DFT results

## HfTa₅N₆ (P-6m2), lattice fixed to that of HfZr₅N₆
DFT-r2SCAN results
average nearest-neighbor distance: 2.279 Å
mean bond length between the Ta site and its 6 nearest neighbours: 2.284 Å

## cubic antiperovskite Mg₃NP
DFT-HSE06 results
theoretical electronic band gap: 2.50 eV

## WCu₅Al₄ (P4/mmm)
DFT-HSE06 results
theoretical electronic band gap: 0.00 eV

## K₂AcSbS₄ (P2/m)
DFT-r2SCAN results
remark: doubtful
direction-averaged hole mass mh (harmonic mean): 1.137 mₑ

## YInGaAlP₄ (Pm)
optPBE-vdW results
CBM effective mass: 0.16 mₑ

## Zr₃Co₆Al₂In (Immm)
PET-OMat-S (machine-learned potential) results
atomic volume: 14.4 Å3/atom

## Ge₅SSe₃Te (R3m), under biaxial strain of +0.5% in the (0001) plane
DFT-PBEsol results
atomic volume: 22.3 Å3/atom

## YSc₂N (R-3m)
MACE-MPA-0 (machine-learned potential) results
K0: 79 GPa

## ZrSn₂Se₆ (P-3m1)
DFT (LDA) results
remark: doubtful: the gap is so narrow that the bands may be inverted
CBM effective mass: 0.41 mₑ

## NbVMn₂ (Fm-3m), lattice fixed to that of NbVMo₂
DFT-PBEsol results
remark: doubtful
total magnetic moment per atom: 0.15 Bohr magnetons per atom

## Ba₂SnS₄ (P2₁/m)
DFT-r2SCAN results
theoretical electronic band gap: 2.64 eV

## Ce₄Mn₄SiGe₃ (I4mm), external pressure of 15 GPa
DFT-r2SCAN results
a: 5.746 Å
lattice constant c: 12.22 Å
density: 8.450 g/cc
average nearest-neighbor distance: 2.479 Å
shortest Si nearest-neighbour distance: 2.310 Å
maximum distance from Si to its first-shell neighbors: 2.310 Å

## Zr₂Ru₃In (P4/mmm)
PET-MAD-S 1.6 (machine-learned potential) results
elastic stiffness constant C44: 54.42 GPa
polycrystalline Poisson's ratio ν (Hill average): 0.281
longitudinal wave velocity of the polycrystalline aggregate: 5.131 km s⁻¹
polycrystalline shear wave velocity: 2.832 km s⁻¹
Debye temperature from elastic constants: 364.9 K

## ordered GaAs₀.₂₅P₀.₇₅ (Cm)
DFT-r2SCAN results
K0: 84 GPa

## TiNbNi2Zn2 (P-3m1), at 5 GPa
DFT (LDA) results
electronic DOS in a window of about ±0.2 eV centered on the Fermi energy: 0.422 states/eV per atom

## Si₃GeSn₂ (P3m1)
MACE-MPA-0 (machine-learned potential) results
elastic stiffness constant C44: 23.90 GPa
polycrystalline Poisson's ratio ν (Hill average): 0.327
estimated Vickers hardness (empirical correlation): 3.993 GPa
longitudinal wave velocity of the polycrystalline aggregate: 4.906 km s⁻¹
polycrystalline shear wave velocity: 2.490 km s⁻¹
Debye temperature from elastic constants: 282.0 K